Computed values

r2SCAN+rVV10 run on vacuum-separated ZrO2 (-101) slab containing 8 cation layers and constructed from the monoclinic structure (space group P21/c), H2O coverage of 1 per 35 Å² on each side (remark: not checked against measurements) finished: mean cation Bader charge in cation layer 1 (counted from the surface, mean of both faces) = 2.65 e, mean cation Bader charge in cation layer 2 (counted from the surface, mean of both faces) = 2.67 e, mean cation Bader charge in cation layer 3 (counted from the surface, mean of both faces) = 2.67 e, mean cation Bader charge in cation layer 4 (counted from the surface, mean of both faces) = 2.67 e
r2SCAN+rVV10 run on vacuum-separated Hf0.5Zr0.5O2 (111) slab containing 5 cation layers and constructed from the monoclinic structure (space group P21/c), layered Hf/Zr ordering, 3 adsorbed HCl per face, 49 Å² surface cell (remark: not checked against measurements; sensitive to the arrangement of H) finished: mean cation Bader charge in cation layer 1 (counted from the face with the higher vacuum level) = 2.64 e, mean cation Bader charge in cation layer 2 (counted from the face with the higher vacuum level) = 2.66 e, mean cation Bader charge in cation layer 3 (counted from the face with the higher vacuum level) = 2.66 e, mean cation Bader charge in cation layer 4 (counted from the face with the higher vacuum level) = 2.66 e, mean cation Bader charge in cation layer 5 (counted from the face with the higher vacuum level) = 2.64 e